## tetragonal CaGa2Ir2 [P4/mbm]
PET-MAD-S 1.6 (machine-learned potential) results
GH: 65.89 GPa
Young's modulus (Voigt–Reuss–Hill average): 172.8 GPa
stiffness matrix element C11: 248.8 GPa
stiffness matrix element C12: 124.3 GPa
stiffness matrix element C13: 79.37 GPa
stiffness matrix element C33: 311.1 GPa

## orthorhombic Nb8Pt [Fmmm]
MACE-MPA-0 (machine-learned potential) results
GH: 43.48 GPa
Young's modulus (Voigt–Reuss–Hill average): 121.5 GPa
Voigt-Reuss-Hill Poisson ratio ν_VRH: 0.397
polycrystalline longitudinal elastic wave velocity vl: 5.128 km/s
transverse acoustic velocity vT in polycrystalline form: 2.116 km/s
ΘD (elastic): 272.9 K

## orthorhombic AsAu2Cs4P [Amm2]
PET-OMat-S+D3(BJ) (machine-learned potential) results
GH: 7.63 GPa
Young's modulus (Voigt–Reuss–Hill average): 20.28 GPa
Voigt-Reuss-Hill Poisson ratio ν_VRH: 0.329
polycrystalline longitudinal elastic wave velocity vl: 2.216 km/s
transverse acoustic velocity vT in polycrystalline form: 1.119 km/s
ΘD (elastic): 114.0 K

## Be2Hg3S4Se [Imm2]
MACE-MPA-0 (machine-learned potential) results
GH: 16.32 GPa
Young's modulus (Voigt–Reuss–Hill average): 44.70 GPa
Voigt-Reuss-Hill Poisson ratio ν_VRH: 0.370
polycrystalline longitudinal elastic wave velocity vl: 3.543 km/s
transverse acoustic velocity vT in polycrystalline form: 1.612 km/s
ΘD (elastic): 193.5 K

## RbKNaAs [P63mc]
DFT (LDA) results
GH: 10.99 GPa
Young's modulus (Voigt–Reuss–Hill average): 27.54 GPa
stiffness matrix element C11: 37.40 GPa
stiffness matrix element C12: 12.49 GPa
stiffness matrix element C13: 10.24 GPa

## rhombohedral LaO6Pb2Ta [R-3]
SOGGA results
GH: 41.23 GPa
Young's modulus (Voigt–Reuss–Hill average): 109.5 GPa
stiffness matrix element C11: 177.2 GPa
stiffness matrix element C12: 104.5 GPa
stiffness matrix element C13: 68.47 GPa

## CoPd3Sn4 [P-3m1]
MACE-MPA-0 (machine-learned potential) results
GH: 31.48 GPa
Young's modulus (Voigt–Reuss–Hill average): 85.20 GPa
stiffness matrix element C11: 120.9 GPa
stiffness matrix element C12: 89.75 GPa
stiffness matrix element C13: 73.42 GPa
stiffness matrix element C33: 159.3 GPa

## Ba5Bi2OTe [P4/mmm]
SevenNet-0+D3(BJ) (machine-learned potential) results
GH: 16.02 GPa
Young's modulus (Voigt–Reuss–Hill average): 41.42 GPa
stiffness matrix element C11: 56.01 GPa
stiffness matrix element C12: 28.32 GPa
stiffness matrix element C13: 21.17 GPa
stiffness matrix element C33: 48.75 GPa

## tetragonal AgEuFTe [P4/nmm]
SevenNet-l3i5 (machine-learned potential) results
GH: 17.42 GPa
Young's modulus (Voigt–Reuss–Hill average): 46.21 GPa
stiffness matrix element C11: 78.32 GPa
stiffness matrix element C12: 31.40 GPa
stiffness matrix element C13: 33.81 GPa
stiffness matrix element C33: 51.77 GPa

## tetragonal Cu4Si [I4/m]
PET-OMat-S (machine-learned potential) results
GH: 40.89 GPa
Young's modulus (Voigt–Reuss–Hill average): 111.7 GPa
stiffness matrix element C11: 188.6 GPa
stiffness matrix element C12: 113.7 GPa
stiffness matrix element C13: 121.3 GPa
stiffness matrix element C33: 165.2 GPa

## monoclinic Cd2HgSe2Te [Cm]
Stillinger-Weber (force field) results
GH: 22.87 GPa
Young's modulus (Voigt–Reuss–Hill average): 59.34 GPa
Voigt-Reuss-Hill Poisson ratio ν_VRH: 0.297
polycrystalline longitudinal elastic wave velocity vl: 3.464 km/s
transverse acoustic velocity vT in polycrystalline form: 1.860 km/s
ΘD (elastic): 199.5 K

## tetragonal O6Sc2Sr3 [I4/mmm]
rigid-ion Morse (force field) results
GH: 45.42 GPa
Young's modulus (Voigt–Reuss–Hill average): 119.2 GPa
stiffness matrix element C11: 188.5 GPa
stiffness matrix element C12: 127.3 GPa
stiffness matrix element C13: 46.43 GPa
stiffness matrix element C33: 159.6 GPa

## tetragonal Ir5Rh3 [I-4m2]
PET-OMAD-S (machine-learned potential) results
GH: 227.8 GPa
Young's modulus (Voigt–Reuss–Hill average): 562.1 GPa
stiffness matrix element C11: 601.5 GPa
stiffness matrix element C12: 225.7 GPa
stiffness matrix element C13: 226.9 GPa
stiffness matrix element C33: 600.9 GPa

## In5GaP5Sb [Pmm2]
MACE-MPA-0 (machine-learned potential) results
GH: 25.10 GPa
Young's modulus (Voigt–Reuss–Hill average): 66.30 GPa
Voigt-Reuss-Hill Poisson ratio ν_VRH: 0.321
HV (empirical estimate): 3.791 GPa
polycrystalline longitudinal elastic wave velocity vl: 4.497 km/s
transverse acoustic velocity vT in polycrystalline form: 2.311 km/s

## Mg3NiAu2 [P4/mmm]
PET-OMat-S (machine-learned potential) results
GH: 31.96 GPa
Young's modulus (Voigt–Reuss–Hill average): 84.84 GPa
stiffness matrix element C11: 101.2 GPa
stiffness matrix element C12: 70.50 GPa
stiffness matrix element C13: 72.92 GPa
stiffness matrix element C33: 101.5 GPa

## Mn2Fe4PtNi5 [Pmm2]
PET-OMat-S (machine-learned potential) results
GH: 74.25 GPa
Young's modulus (Voigt–Reuss–Hill average): 182.3 GPa
Voigt-Reuss-Hill Poisson ratio ν_VRH: 0.228
polycrystalline longitudinal elastic wave velocity vl: 4.638 km/s
transverse acoustic velocity vT in polycrystalline form: 2.753 km/s
ΘD (elastic): 400.9 K

## trigonal Bi2MgO6 [P-31m]
MACE-MPA-0 (machine-learned potential) results
GH: 38.98 GPa
Young's modulus (Voigt–Reuss–Hill average): 103.5 GPa
stiffness matrix element C11: 190.9 GPa
stiffness matrix element C12: 105.9 GPa
stiffness matrix element C13: 59.16 GPa
stiffness matrix element C33: 116.4 GPa

## monoclinic Ge4SSe2Te [P2/m]
SevenNet-l3i5 (machine-learned potential) results
GH: 31.47 GPa
Young's modulus (Voigt–Reuss–Hill average): 78.81 GPa
Voigt-Reuss-Hill Poisson ratio ν_VRH: 0.252
polycrystalline longitudinal elastic wave velocity vl: 4.184 km/s
transverse acoustic velocity vT in polycrystalline form: 2.408 km/s
ΘD (elastic): 278.9 K

## rhombohedral Ag4MoNi3 [R3m]
EAM (force field) results
GH: 38.20 GPa
Young's modulus (Voigt–Reuss–Hill average): 103.7 GPa
stiffness matrix element C11: 182.5 GPa
stiffness matrix element C12: 94.15 GPa
stiffness matrix element C13: 83.13 GPa
stiffness matrix element C33: 210.1 GPa

## rhombohedral C3N2VZr4 [R-3m]
PET-OMAD-S (machine-learned potential) results
GH: 162.0 GPa
Young's modulus (Voigt–Reuss–Hill average): 397.7 GPa
stiffness matrix element C11: 443.9 GPa
stiffness matrix element C12: 123.2 GPa
stiffness matrix element C13: 156.9 GPa
stiffness matrix element C33: 425.2 GPa

## rhombohedral K2TeI6 (potassium hexaiodotellurate(IV)) [R-3]
r2SCAN+D3(BJ) results
GH: 3.85 GPa
Young's modulus (Voigt–Reuss–Hill average): 10.50 GPa
stiffness matrix element C11: 19.17 GPa
stiffness matrix element C12: 10.60 GPa
stiffness matrix element C13: 9.51 GPa

## trigonal FeLaN2 [P3_121]
MACE-MPA-0 (machine-learned potential) results
GH: 53.70 GPa
Young's modulus (Voigt–Reuss–Hill average): 141.1 GPa
stiffness matrix element C11: 192.2 GPa
stiffness matrix element C12: 96.39 GPa
stiffness matrix element C13: 92.26 GPa
stiffness matrix element C33: 189.0 GPa

## cubic Co7W [Fm-3m]
EAM (force field) results
GH: 47.55 GPa
Young's modulus (Voigt–Reuss–Hill average): 130.9 GPa
stiffness matrix element C11: 193.2 GPa
stiffness matrix element C12: 169.2 GPa
stiffness matrix element C44: 107.6 GPa
Voigt-Reuss-Hill Poisson ratio ν_VRH: 0.377

## CoPtAgCu [Pmm2], on the lattice of CoNiAgCu
SevenNet-0 (machine-learned potential) results
GH: 55.17 GPa
Young's modulus (Voigt–Reuss–Hill average): 155.9 GPa
Voigt-Reuss-Hill Poisson ratio ν_VRH: 0.413
polycrystalline longitudinal elastic wave velocity vl: 5.227 km/s
transverse acoustic velocity vT in polycrystalline form: 2.011 km/s
ΘD (elastic): 289.2 K